{"formula": "pristine Cu(100)", "case": "ordered monolayer of the phosphonic acid C11H25O3P (R-PO(OH)2 → RPO3H* + ½ H2, R = undecyl), packing density 5.26 molecules/nm², 2 per supercell", "xc": "r²SCAN+rVV10 on rev-vdW-DF2 geometries", "remark": "this kind of calculation missed its lab check; such changes were mostly too negative; a proton has passed between the heads, so the equation gives their average form", "change in work function after coating (Δφ) [eV]": -0.85}
{"formula": "bare anatase TiO2(101)", "case": "ordered monolayer of the sulfonic acid C18H38O3S (R-SO3H → RSO3* + H*, R = octadecyl, H* on a surface anion), 2.58 molecules per nm², 1 per cell", "xc": "r²SCAN+rVV10 on rev-vdW-DF2 geometries", "remark": "this kind of calculation missed its lab check; such changes were mostly too negative", "work function change upon coating (vacuum level shift, no band bending) [eV]": -0.10}
{"formula": "bare monoclinic WO3(001)", "case": "ordered monolayer of the thiol C12H10S (R-SH → RS* + H*, R = biphenyl-4-yl, H* on a surface anion), 3.69 molecules per nm², 2 per cell", "xc": "r²SCAN+rVV10 on rev-vdW-DF2 geometries", "remark": "this kind of calculation missed its lab check; such changes were mostly too negative; protons moved, so the layer isn't quite the equation's product", "work function change upon coating (vacuum level shift, no band bending) [eV]": -2.02}
{"formula": "pristine W(110)", "case": "ordered monolayer of the alkyne C6H10 (R-C≡CH → RCC* + ½ H2, R = butyl), packing density 4.04 molecules/nm², 2 per supercell", "xc": "r²SCAN+rVV10 on rev-vdW-DF2 geometries", "remark": "this kind of calculation missed its lab check; such changes were mostly too negative", "change in work function after coating (Δφ) [eV]": -1.17}
{"formula": "pristine Ru(0001)", "case": "ordered monolayer of the alkyne C8H6 (R-C≡CH → RCC* + ½ H2, R = phenyl), packing density 3.17 molecules/nm², 1 per supercell", "xc": "r²SCAN+rVV10 on rev-vdW-DF2 geometries", "remark": "this kind of calculation missed its lab check; such changes were mostly too negative", "change in work function after coating (Δφ) [eV]": -1.15}
{"formula": "α-Al₂O₃ (surface orientation (0001), no adsorbates)", "case": "ordered monolayer of the carboxylic acid C13H10O2 (R-COOH → RCOO* + H*, R = biphenyl-4-yl, H* on a surface anion), packing density 2.56 molecules/nm², 1 per supercell", "xc": "optB88-vdW on rev-vdW-DF2 geometries", "remark": "this kind of calculation missed its lab check; such changes were mostly too negative", "work function change upon coating (vacuum level shift, no band bending) [eV]": -1.44}
{"formula": "unmodified Cu₂O (111) surface", "case": "ordered monolayer of the carboxylic acid C12H24O2 (R-COOH → RCOO* + H*, R = undecyl, H* on a surface anion), packing density 4.84 molecules/nm², 3 per supercell", "xc": "rev-vdW-DF2", "remark": "this kind of calculation missed its lab check; such changes were mostly too negative; a non-stoichiometric surface may be more stable; not every molecule is bonded to the surface; protons moved, so the layer isn't quite the equation's product; includes a rearrangement of the surface", "work function change upon coating (vacuum level shift, no band bending) [eV]": -1.46}
{"formula": "pristine Co(0001)", "case": "ordered monolayer of the phosphonic acid C2H7O3P (R-PO(OH)2 → RPO3H* + ½ H2, R = ethyl), packing density 4.76 molecules/nm², 1 per supercell", "xc": "BEEF-vdW on rev-vdW-DF2 geometries", "remark": "this kind of calculation missed its lab check; such changes were mostly too negative", "change in work function after coating (Δφ) [eV]": -1.50}